## gaseous CClBr, name: bromochloromethylene
ωB97X-D3(BJ) results
mode 1 harmonic frequency (3 modes sorted low to high): 276 cm⁻¹
mode 2 harmonic frequency (3 modes sorted low to high): 658 cm⁻¹
mode 3 harmonic frequency (3 modes sorted low to high): 806 cm⁻¹